Simulation summary

revPBE predicts that Eu2O2(SO4) in C2/c has a spin moment of Eu of 6.07 μB and a spin moment of O of 0.27 μB.